Simulation summary

zirconium nickel antimonide (Zr3Ni3Sb4) in I-43d, No. 220 was studied in r²SCAN shifted to the HSE06 gap, where its n∞ equals 5.34, its optical dielectric constant equals 28.6, its index of refraction at 589 nm equals 4.77, its direct absorption onset at α = 1 μm⁻¹ equals 0.89 eV, its calculated E_onset − Eg equals 0.27 eV and its direct absorption onset at α = 10 μm⁻¹ equals 1.18 eV.